Computed values

formula & system & theory & remark & frozen-atom removal energy (to take neutral HfF far away with every atom frozen) [eV] \\
\hline
hydroxylated monoclinic HfO$_{2}$($\bar{1}$11) surface (terminal OH 2.3 nm⁻², bridging OH 2.3 nm⁻²) after OH-to-F substitution of 4.6 nm⁻² & recoil ejection of HfF from the surface, outward normal kick, whole HfF moiety with shared ligands, anchored by 5 Hf-O, 1 Hf-F and 1 F-Hf bonds, Hf 1.19 Å below the highest atom, 1.31 nm² cell, 0 K & r²SCAN+rVV10 on r²SCAN geometries & not checked against measurements & 22.61 \\